Formula, Case, Method, Remark, Result
reaction Ti(CH3)Cp2* → Ti(CH3)(Cp)* + (Cp)* on Al-terminated Al3Ti(110), -, r2SCAN+rVV10//rev-vdW-DF2, this method puts whole depositions too far uphill, reaction energy with each species adsorbed separately -0.10 eV
molecular O2 interstitial defect in a-InGaZnO4, "charge -2, as a peroxide ion, with O bonded to In at 2.14 Å, and O bonded to Ga at 1.93 Å, In at 2.17 Å", r2SCAN, a learned potential made the glass, "bond length d(O-O) 1.500 Å; highest defect-mode frequency in the harmonic, fixed-host approximation 847 1/cm; mean atoms-in-molecules (AIM) charge of that oxygen -0.69 e"